First-principles data

When PtAgSbO6 (P-31c) is calculated with r²SCAN (remark: without LO-TO splitting), the top optical phonon is 633 cm-1.
When PdSe2O5 (C2/c) is calculated with r2SCAN+rVV10 (remark: without LO-TO splitting), the top optical phonon is 827 cm-1.